Simulation summary

Crystal	Theory	Remark	Thermodynamic threshold energy at 0 K [eV]
the gas-phase dissociative ionization e⁻ + TeOBr → TeBr⁺ + O + 2 e⁻	r2SCAN-D4//ωB97X-D3(BJ)	not checked against measurements	12.39
the gas-phase dissociative electron attachment e⁻ + GaH(NEtMe) → Ga(NEtMe) + H⁻	ωB97M-V//ωB97X-D3(BJ)	not checked against measurements	0.50
electron-induced heterolysis Mg(NCO)2 → Mg(NCO)⁺ + NCO⁻ in the gas phase	r2SCAN-D4//ωB97X-D3(BJ)	not checked against measurements	9.05
gas-phase DI process e⁻ + BCl(NH3) → 2e⁻ + BCl⁺ + NH3	r2SCAN-D4//ωB97X-D3(BJ)	not checked against measurements	9.90
the gas-phase dissociative ionization e⁻ + HfF(NH2) → Hf(NH2)⁺ + F + 2 e⁻	PBE0-D3(BJ)//ωB97X-D3(BJ)	not checked against measurements; the spin-orbit correction may lower a closed shell slightly too much	12.96
gas-phase dissociative ionization e⁻ + BMe2Br → BMeBr + CH3⁺ + 2 e⁻	B2GP-PLYP-D3(BJ)//ωB97X-D3(BJ)	not checked against measurements	14.16
gas-phase dissociative electron attachment e⁻ + Sn(tBu)(NMe2) → Sn(NMe2)⁻ + tBu	B2GP-PLYP-D3(BJ)//ωB97X-D3(BJ)	not checked against measurements	1.35
the gas-phase dissociative electron attachment e⁻ + MgH(OH) → MgH⁻ + OH	r2SCAN-D4//ωB97X-D3(BJ)	not checked against measurements	3.83
gas-phase dissociative electron attachment e⁻ + BMe2(AsH3) → BMe2⁻ + AsH3	B2GP-PLYP-D3(BJ)//ωB97X-D3(BJ)	not checked against measurements; the neutral has a lower form	0.51
dissociative electron capture by gaseous NbO(NH2) to give Nb(NH2) + O⁻	PBE0-D3(BJ)//ωB97X-D3(BJ)	not checked against measurements	5.67
the gas-phase ion-pair formation e⁻ + NbF5(OH2) → NbF5⁻ + H2O⁺ + e⁻	ωB97M-V//ωB97X-D3(BJ)	not checked against measurements	11.32
gas-phase dissociative electron attachment e⁻ + HfCpBr3 → HfBr3⁻ + Cp	ωB97M-V//ωB97X-D3(BJ)	not checked against measurements	3.20